Simulation summary

When L12 Ir3U is calculated with r²SCAN, the site-resolved magnetic moment (U) is 0.79 μ_B and the site-resolved magnetic moment (Ir) is -0.12 μ_B. We ran r²SCAN on Ga3CuLa (I4mm, No. 107) and found that its mean atoms-in-molecules (AIM) charge on La is 1.47 e, its mean atoms-in-molecules (AIM) charge on Cu is -0.58 e and its mean atoms-in-molecules (AIM) charge on Ga is -0.30 e. Experimentally, Mn2Al4Si5O18 (indialite (beryl type), P6/mcc) has a density of 2.706 g/cm³ (298 K, X-ray diffraction). When Mn2Al4Si5O18 (Cccm) is calculated with r2SCAN+U, the modulus of rigidity is 49.1 GPa, the Young's modulus is 131 GPa, the Poisson's ratio is 0.34, the D_calc is 2.67 g/cm³, the hydrostatic bulk modulus is 133 GPa and the A^U is 0.15. When Zn2La3 (I4/mmm, No. 139) is calculated with r²SCAN, the average volume per atom is 28.7 Å³ per atom. When VNaP2Se6 (C2, No. 5) is calculated with r2SCAN+rVV10, the hole eff. mass (10° from [10−1]) is 1.9 m₀, the hole eff. mass (4° from [101]) is 2.6 m₀ and the hole mass along the b-axis is 5.0 m₀. When Rb2LiCrI6 (C2/m) is calculated with r2SCAN+U+rVV10, the distance between the nearest chromium and iodine atoms is 2.76 angstrom, the distance between the nearest lithium and iodine atoms is 2.91 angstrom and the distance between the nearest rubidium and iodine atoms is 3.71 angstrom. We ran r²SCAN on Ga2Rh4MgY (P4/mmm, No. 123) and found that its enthalpy of formation is -0.78 eV/atom. We ran r2SCAN+rVV10 on dipotassium sodium citrate (P-1, No. 2) and found that its bulk modulus B is 31 GPa. When Cu2PbF6 (C2/m, No. 12) is calculated with r²SCAN, the abs(m_spin) on Cu (SOC) is 0.77 μ_B. We ran r²SCAN on Ti3La2BaO10 (Cmcm, No. 63) and found that its mean atoms-in-molecules (AIM) charge on Ba is 1.64 e, its mean atoms-in-molecules (AIM) charge on La is 2.17 e, its mean atoms-in-molecules (AIM) charge on Ti is 2.31 e and its mean atoms-in-molecules (AIM) charge on O is -1.29 e. When UPt (Cmcm) is calculated with r²SCAN, the C11 is 157 GPa, the C12 is 101 GPa, the C13 is 108 GPa, the C22 is 149 GPa, the C23 is 88.6 GPa and the C33 is 151 GPa. When IrNi3B2 (C2/m, No. 12) is calculated with r²SCAN, the imaginary part of the interband dielectric function at 0.5 eV is 78, the imaginary part of the interband dielectric function at 0.75 eV is 46, the imaginary part of the interband dielectric function at 1 eV is 34, the imaginary part of the interband dielectric function at 1.25 eV is 30, the imaginary part of the interband dielectric function at 1.5 eV is 26 and the imaginary part of the interband dielectric function at 2 eV is 18. We ran r²SCAN on Ru2BaGe2 (Fddd, No. 70) and found that its density of states at the Fermi energy is 0.27 per eV per atom. We ran r2SCAN+rVV10 on Bi2Sc2K2S (I4/mmm, No. 139) and found that its imaginary part of the interband dielectric function at 3 eV is 8.2 and its imaginary part of the interband dielectric function at 5 eV is 4.5. When ZnHf3N (C2/m, No. 12) is calculated with r²SCAN, the ε′(633 nm) is 5.9 and the imaginary relative permittivity (2nk) at 633 nm is 21. When TiRuP (P-62m) is calculated with r²SCAN, the bulk modulus B is 236 GPa. We ran r2SCAN+rVV10 on Ba3P2O2S6 (P-3m1, No. 164) and found that its bulk-to-shear modulus ratio is 2.56, its longitudinal wave speed c_L is 3.95 km/s, its transverse acoustic velocity is 2.00 km/s, its mean sound speed is 2.24 km/s, its Debye temperature is 231 K and its κ_L,min is 0.53 W/m-K. We ran r2SCAN+rVV10 on Ag2BaSbAs (P4/nmm, No. 129) and found that its 400–700 nm absorption cross section per volume of a sphere in water in the small-particle limit is 15 μm²/μm³ and its 700–1350 nm absorption cross section per volume of a sphere in water in the small-particle limit is 14 μm²/μm³. When Ba2CaPaO6 (P21/c) is calculated with HSE, the calculated energy band gap is 0.11 eV. We ran HSE on PaYNaS4 (Imma, No. 74) and found that its calculated E_g^dir is 1.75 eV. When BaPdBi2 (Cmcm) is calculated with r2SCAN+rVV10 (remark: metallic, and in good metals electrons carry most of the heat), the bulk-to-shear modulus ratio is 2.72, the longitudinal wave speed c_L is 3.03 km/s, the transverse acoustic velocity is 1.50 km/s, the mean sound speed is 1.69 km/s, the Debye temperature is 161 K and the κ_L,min is 0.34 W/m-K. We ran r²SCAN on Rh4CoSc5 (P4/mmm, No. 123) and found that its density of states at the Fermi energy is 0.26 per eV per atom. We ran r²SCAN on Cr2ErTlO8 (P-3m1, No. 164) and found that its number of 3d electrons per chromium atom in filled states is 3.9, its centroid of the occupied Cr 3d PDOS (E_VBM = 0) is -3.54 eV, its number of 2p electrons per oxygen atom in filled states is 4.7 and its centroid of the occupied O 2p PDOS (E_VBM = 0) is -1.92 eV. When CuSi3P4 (Fmm2) is calculated with r²SCAN, the calculated energy band gap is 0.00 eV.